barium calcium cadmium arsenide (BaCaCdAs2) (Cmc21), (010)-oriented surface, slab thickness = 8.8 Å by GGA-PBEsol → electron affinity 1.97 eV
Li2SiO3 (Cmc21), (110)-oriented surface, slab thickness = 14.0 Å by PBE0@PBE → ionization potential 7.45 eV
Ti4Fe3Pd intermetallic (P4/mmm), neutral vacancy on the Fe sublattice (V_Fe) (site 2 of 3), pure-element reservoirs, 32-atom supercell by TM (remark: doubtful: it includes the strain energy of another functional's geometry) → formation energy 1.71 eV
PtSeTe (P3m1) by WC → density of states within about 0.4 eV of the Fermi level 0.366 states/eV per atom
MnPdPt4 intermetallic (C2/m) by PBEsol+SOC (remark: not the ground state; doubtful: it includes the strain energy of another functional's geometry) → energy of mixing from MnPt5 and MnPd5 in the C2/m structure -2.451 meV/atom
niobium selenide (Nb3Se2), 2D slab by r2SCAN+SOC (remark: doubtful) → density of states within about 0.4 eV of the Fermi level 0.415 states/eV per atom
ZrTiNb2N4 (P3m1), neutral Ti-on-Zr antisite, 32-atom cell, from the pure elements by TM (remark: doubtful: it includes the strain energy of another functional's geometry) → formation energy 0.03 eV
Ta2MoSi2C5 (P3m1) by HSE → formation energy 0.16 eV/atom
hafnium zirconium platinum selenide (HfZr2PtSe8) (P2/m), As atom occupying a Se lattice site (As_Se) (next to 2 Pt and 1 Zr), substituted fraction x = 1/16 by r2SCAN+D3(BJ) → substitution energy 1.10 eV
ordered GaSe0.75S0.25 (Pmc21), neutral vacancy on the Ga sublattice (V_Ga) (site 2 of 4), periodic cell with 32 atoms by HISS → calculated widest gap near the Fermi level 1.178 eV, calculated gap between filled and empty levels 0.117 eV, net spin moment of the cell 1 μB, largest spin moment on one atom 0.304 μB
Ti3Bi (C2/c), Zr substituting for Ti (10-fold site), 1 in 24 by HSE → density of states within about 0.4 eV of the Fermi level 0.686 states/eV per atom
barium gallium germanide (BaGaGe) (P63/mmc) by r²SCAN → lattice constant a 4.332 Å, lattice constant c 20.62 Å
radium manganese oxide (RaMn2O3) (C2/m), neutral interstitial O (O_i), periodic cell with 36 atoms by HSE → largest shift of a host atom 0.681 Å
MgYCuP2 (P3m1), Ag substituting for Mg, 1 in 9 by LDA → calculated gap between filled and empty levels 0.000 eV
VNCl4 (P-1), Si atom occupying a N lattice site (Si_N), substituted fraction x = 1/6 by HSE06+D3(BJ) → calculated widest gap near the Fermi level 2.180 eV, calculated gap between filled and empty levels 2.180 eV, net spin moment of the cell 3 μB
NbRh2Zn intermetallic (I4/mmm), (100)-oriented surface, slab thickness = 6.1 Å by r2SCAN+D3(BJ)-ATM → work function 4.49 eV
InGaCrAlO6 (R3) by r²SCAN → bulk modulus 219 GPa
BiSbTe2Se, sheet by PBE0@PBE → ionization potential 5.89 eV
Ir2Pt (I4/mmm), (100) surface, 8.2 Å film by HSE (remark: doubtful: it includes the strain energy of another functional's geometry) → surface energy 2.79 J/m2
vanadium nickel phosphide (V4Ni2P3) (Amm2), (010)-oriented surface, slab thickness = 20.9 Å by GGA-PBEsol → surface energy 2.39 J/m2
Ga6N4PAs (P3m1), neutral Ga vacancy (site 1 of 6), 36-atom cell by GGA-PBEsol (remark: doubtful: the moment doesn't fit the electron count, so bands are partly filled on this k-mesh) → net spin moment of the cell 1.291 μB, largest spin moment on one atom 0.282 μB
Ta2W3Mo2 intermetallic (C2/m), Hf atom occupying a Ta lattice site (Hf_Ta), substituted fraction x = 1/8 by LDA (remark: doubtful: it includes the strain energy of another functional's geometry) → substitution energy 0.54 eV
ordered Sn0.25Ge0.75Se0.75Te0.25 (Cm), (010)-oriented surface, slab thickness = 10.1 Å by r²SCAN → electron affinity 4.03 eV
strontium hafnium tin oxide (Sr2HfSnO6) (P21/c) by GW (G₀W₀@PBEsol) → calculated widest gap near the Fermi level 5.843 eV, calculated gap between filled and empty levels 5.843 eV